r2SCAN+D3(BJ) gives 1T-NbS₂ (-1.5% [0001] uniaxial strain) a density of electronic states g(E) within roughly 0.2 eV on either side of the Fermi level of 0.604 states/eV per atom and an average electron speed at the Fermi level of 4.519 10⁵ m/s.
PBEsol gives Zr₂Ti₂C₃ in C2/m a density of electronic states g(E) within roughly 0.2 eV on either side of the Fermi level of 0.430 states/eV per atom.